Calculated properties

Task: estimate the Boltzmann equation in r2SCAN result for Tl2TeO4 (C2/c) (temperature: 300).
Answer: mean lattice thermal conductivity at 300 K by the Boltzmann equation in r2SCAN 1.06 W/(m K)

Q: What does Boltzmann equation in r2SCAN give for Li2UO4 (C2/m) (temperature: 300)?
A: The mean lattice thermal conductivity at 300 K by the Boltzmann equation in r2SCAN is 9.69 W/(m K) and the share of the lattice thermal conductivity that is tunnelling between modes at 300 K by the Boltzmann equation in r2SCAN is 5 %.

Q: What does Boltzmann equation in r2SCAN+rVV10 give for RbAgZnS2 (P21/c) (temperature: 300)?
A: The mean lattice thermal conductivity at 300 K by the Boltzmann equation in r2SCAN is 0.73 W/(m K), the lattice thermal conductivity in its worst direction at 300 K by the Boltzmann equation in r2SCAN is 0.67 W/(m K), the ratio of the best direction's lattice thermal conductivity to the worst's at 300 K by the Boltzmann equation in r2SCAN is 1.22, the mean width of the phonons, as a share of their frequency, in r2SCAN with dispersion forces at 300 K is 4.3 % and the share of the lattice thermal conductivity that is tunnelling between modes in r2SCAN with dispersion forces at 300 K is 30 %.

Q: What does Boltzmann equation in r2SCAN give for AlSiF7 (Imma) (temperature: 300)?
A: The mean lattice thermal conductivity at 300 K by the Boltzmann equation in r2SCAN is 4.62 W/(m K).

Task: estimate the Boltzmann equation in r2SCAN result for LaAuO3 (Pnma) (temperature: 300).
Answer: mean lattice thermal conductivity at 300 K by the Boltzmann equation in r2SCAN 4.40 W/(m K)

Q: What does Boltzmann equation in r2SCAN give for Mg4HgO5 (P3m1) (temperature: 300)?
A: The mean lattice thermal conductivity at 300 K by the Boltzmann equation in r2SCAN is 15.85 W/(m K), the mean width of the phonons, as a share of their frequency, in r2SCAN at 300 K is 1.1 % and the share of the lattice thermal conductivity that is tunnelling between modes at 300 K by the Boltzmann equation in r2SCAN is 7 %.

Task: estimate the Boltzmann equation in r2SCAN result for MgP2O6 (C2/c) (temperature: 300).
Answer: mean lattice thermal conductivity at 300 K by the Boltzmann equation in r2SCAN 7.42 W/(m K), lattice thermal conductivity in r2SCAN at 300 K in the worst direction 4.91 W/(m K), ratio of the lattice thermal conductivity in r2SCAN at 300 K in the best direction to that in the worst 2.5, mean width of the phonons, as a share of their frequency, in r2SCAN at 300 K 1.3 % and share of the lattice thermal conductivity that is tunnelling between modes at 300 K by the Boltzmann equation in r2SCAN 6 %

Task: estimate the Boltzmann equation in r2SCAN+rVV10 result for CdCl2 (Pnnm) (temperature: 300).
Answer: mean lattice thermal conductivity at 300 K by the Boltzmann equation in r2SCAN 1.67 W/(m K)

Q: What does Boltzmann equation in r2SCAN give for NaMgP (P4/nmm) (temperature: 300)?
A: The mean lattice thermal conductivity at 300 K by the Boltzmann equation in r2SCAN is 2.48 W/(m K).